PF5 (P63/mmc) (at 0.5 GPa) was studied in rVV10, where its lowest q = 0 optical phonon frequency ν_opt (minus sign if imaginary) equals 39.27 1/cm.

Within HSE06, Al3Cu3Ag2 (No. 155) is found to have a lowest q = 0 optical phonon frequency ν_opt (minus sign if imaginary) of 36.70 1/cm.

ZnMgS2 (No. 33) (+1% biaxial strain in the (001) plane) was studied in r²SCAN, where its lowest q = 0 optical phonon frequency ν_opt (minus sign if imaginary) equals 76.12 1/cm, its mean high-frequency relative permittivity equals 4.483 and its direction-averaged n(0) equals 2.117.

Within MACE-MPA-0 (machine-learned potential), ZnTiMg (No. 129) (remark: doubtful: it relaxed to a cell whose proportions differ from the given one's by over 8%) is found to have a lowest q = 0 optical phonon frequency ν_opt (minus sign if imaginary) of 94.34 1/cm.

Sn3ZrS7Se (No. 156) (+3.38% shear strain between [11-20] and [1-100]) was studied in rVV10, where its lowest q = 0 optical phonon frequency ν_opt (minus sign if imaginary) equals 18.88 1/cm.

Within HSE06, Os2BaO6 (No. 162) is found to have a lowest q = 0 optical phonon frequency ν_opt (minus sign if imaginary) of -137.5 1/cm.

VIrPb (F-43m) was studied in PBEsol, where its lowest q = 0 optical phonon frequency ν_opt (minus sign if imaginary) equals 167.7 1/cm and its double refraction (ne − no) equals 0.000.

Mg2STe (No. 156) (+1.5% biaxial strain in the (0001) plane) was studied in HSE06, where its lowest q = 0 optical phonon frequency ν_opt (minus sign if imaginary) equals 68.79 1/cm.

Within r²SCAN, Zn2HgCdS4 (No. 160) is found to have a lowest q = 0 optical phonon frequency ν_opt (minus sign if imaginary) of 24.76 1/cm.

Within r²SCAN, Ca3Cd2Cu2As4 (P-3m1) (-1.5% biaxial strain in the (11-20) plane) is found to have a lowest q = 0 optical phonon frequency ν_opt (minus sign if imaginary) of 50.22 1/cm.

Sn3Ge5 (No. 115) (+1.5% biaxial strain in the (110) plane) was studied in GFN1-xTB (tight binding), where its lowest q = 0 optical phonon frequency ν_opt (minus sign if imaginary) equals 32.22 1/cm.

Within MACE-MPA-0 (machine-learned potential), VRu2 (Immm) is found to have a lowest q = 0 optical phonon frequency ν_opt (minus sign if imaginary) of 57.58 1/cm.

Sn2SeS3 (R-3m) (+1.2% biaxial strain in the (0001) plane) was studied in PBEsol, where its lowest q = 0 optical phonon frequency ν_opt (minus sign if imaginary) equals 52.87 1/cm.

RbBTiO4 (No. 216) was studied in PBEsol, where its lowest q = 0 optical phonon frequency ν_opt (minus sign if imaginary) equals 59.51 1/cm, its mean high-frequency relative permittivity equals 3.259, its direction-averaged n(0) equals 1.805 and its double refraction (ne − no) equals 0.000.

Al2GaIn3Sb6 (No. 115) was studied in r²SCAN, where its lowest q = 0 optical phonon frequency ν_opt (minus sign if imaginary) equals 35.66 1/cm, its orientation-averaged phonon thermal conductivity at 300 K equals 14.46 W m-1 K-1, its lattice thermal conductivity κ⊥ (normal to c) at 300 K equals 16.35 W m-1 K-1, its lattice thermal conductivity κL along c at 300 K equals 10.69 W m-1 K-1 and its Tr(κL)/3 at 300 K with zero isotopic mass variance equals 14.58 W m-1 K-1.

Within PBEsol, PbIn2CaCl6 (No. 146) is found to have a lowest q = 0 optical phonon frequency ν_opt (minus sign if imaginary) of 43.70 1/cm, a mean high-frequency relative permittivity of 3.891 and a direction-averaged n(0) of 1.973.

Within PBEsol, Be2MgSeS2 (No. 9) (-1.2% uniaxial strain along [001]) is found to have a lowest q = 0 optical phonon frequency ν_opt (minus sign if imaginary) of 86.01 1/cm.

Within r²SCAN, InScK2I4Br2 (No. 2) (on the lattice of Rb2ScInI4Br2) is found to have a lowest q = 0 optical phonon frequency ν_opt (minus sign if imaginary) of 24.91 1/cm, a mean high-frequency relative permittivity of 3.874 and a direction-averaged n(0) of 1.968.

Within r²SCAN, IrMo2Si3 (No. 123) (+1% biaxial strain in the (110) plane) is found to have a lowest q = 0 optical phonon frequency ν_opt (minus sign if imaginary) of 44.19 1/cm.

Within MACE-MPA-0 (machine-learned potential), GaGd3O (No. 221) (-2.4% uniaxial strain along [001]) (remark: not the ground state) is found to have a lowest q = 0 optical phonon frequency ν_opt (minus sign if imaginary) of 77.17 1/cm.

Ti2VSi3 (Amm2) was studied in r²SCAN, where its lowest q = 0 optical phonon frequency ν_opt (minus sign if imaginary) equals 157.7 1/cm.

NiCoTaHf (No. 38) was studied in HSE12s, where its lowest q = 0 optical phonon frequency ν_opt (minus sign if imaginary) equals 105.8 1/cm.

HgSn3S4 (No. 65) was studied in LDA, where its lowest q = 0 optical phonon frequency ν_opt (minus sign if imaginary) equals 28.25 1/cm.

Within PBEsol, VRuBi (F-43m) is found to have a lowest q = 0 optical phonon frequency ν_opt (minus sign if imaginary) of 167.9 1/cm.